DFT results

Li2SrSnS4 [I-42m, #121], at a temperature of 600 K
functional: r²SCAN
κ_lat: 1.2 W/m·K
phonon thermal conductivity of the isotopically pure crystal: 1.2 W/m·K
lattice thermal conductivity including grain-boundary scattering (100 nm grains): 1.1 W/m·K
thermal diffusivity of the lattice: 0.68 mm²/s
heat capacity at constant volume (Cv): 1.80 MJ/(m³ K)
Cv-weighted anharmonic phonon linewidth as % of frequency: 6.9